{"formula": "slab model of the tetragonal HfO₂ (110) surface (P42/nmc, free-standing, 6 cation layers)", "case": "indexed with a = 3.6 Å, b = 3.6 Å, c = 5.2 Å, coverage of 1 HF per 26 Å² on each surface", "xc": "HSE06 on r2SCAN+rVV10 geometries", "remark": "not checked against measurements; it may have no barrier to the lower form; the bare film was held to its symmetry; sensitive to the arrangement of H; only metastable", "change in ionisation energy from the bare film (from the bulk band edge, mean of both faces) [eV]": -0.08}
{"formula": "freestanding (111)-oriented ZrO₂ thin film 5 cation layers thick, cut from the ferroelectric orthorhombic Pca2_1 phase", "case": "P ∥ c, 2 × (O → NH) per face, 46 Å² cell", "xc": "one-shot HSE06 on r2SCAN+rVV10 orbitals and geometries", "remark": "not checked against measurements; sensitive to the arrangement of H", "change in ionisation energy from the bare film (from the bulk band edge, mean of both faces) [eV]": -1.27}
{"formula": "free-standing α-Al₂O₃(011̄2) slab (corundum, R3̄c) with 8 cation layers", "case": "indexed with a = 4.8 Å, b = 4.8 Å, c = 13.0 Å, coverage of 1 H₂O per 24 Å² on each surface", "xc": "one-shot HSE06 on r2SCAN+rVV10 orbitals and geometries", "remark": "not checked against measurements; sensitive to the arrangement of H", "change in ionisation energy from the bare film (from the bulk band edge, mean of both faces) [eV]": -0.24}
{"formula": "freestanding (101)-oriented Hf₀.₅Zr₀.₅O₂ thin film 4 cation layers thick, cut from the ferroelectric orthorhombic Pca2_1 phase", "case": "polar axis along c, alternating Hf and Zr planes, 1 OH⁻ adsorbed on the positive surface and 1 H⁺ on the negative surface per 37 Å² cell", "xc": "one-shot HSE06 on r2SCAN+rVV10 orbitals and geometries", "remark": "not checked against measurements; sensitive to the arrangement of H", "change in ionisation energy from the bare film (from the bulk band edge, mean of both faces) [eV]": -0.10}
{"formula": "C2/m β-Ga₂O₃ as a free-standing (100) film of 6 cation layers", "case": "2×1 slab with HF adsorbed on both sides, 2 per 35 Å² on each, indexed to a 12.2 × 3.0 × 5.8 Å cell", "xc": "one-shot HSE06 on r2SCAN+rVV10 orbitals and geometries", "remark": "not checked against measurements; sensitive to the arrangement of H", "change in ionisation energy from the bare film (from the bulk band edge, mean of both faces) [eV]": 0.30}
{"formula": "freestanding (101)-oriented rutile TiO₂ (P42/mnm) film 6 cation layers thick", "case": "(2×1) surface cell of 50 Å², 5 HF adsorbed per side", "xc": "one-shot HSE06 on r2SCAN+rVV10 orbitals and geometries", "remark": "not checked against measurements; some molecules are loosely bound and turn easily; sensitive to the arrangement of H", "change in ionisation energy from the bare film (from the bulk band edge, mean of both faces) [eV]": 0.72}
{"formula": "unsupported MgO(100) film (NaCl structure, Fm-3m, 8 cation layers)", "case": "(2×2) surface cell of 35 Å², 1 NH₃ adsorbed per side", "xc": "one-shot HSE06 on r2SCAN+rVV10 orbitals and geometries", "remark": "not checked against measurements; sensitive to the arrangement of H", "change in ionisation energy from the bare film (from the bulk band edge, mean of both faces) [eV]": -1.50}